Compound  Symmetry  Case  Method  Calculated band gap [eV]  experiment
TaN(110) surface  I4₁md  13.3 Å thick film  DFT-r2SCAN  0.5  bulk TaN (ε, hexagonal B35): band gap 0 eV (a metal, no gap)